Computed values

## ReSTe (#119)
PBE results
a-axis length: 7.188 Å
cell parameter along the c axis: 10.16 Å